Q: What does r2SCAN meta-GGA give for Ta_Sn in HfSnO4 (P-4m2, tetragonal) (1 in 4) (remark: doubtful)?
A: The net μ_spin per cell is 0.003 μB and the maximum local spin moment is 0.003 μB.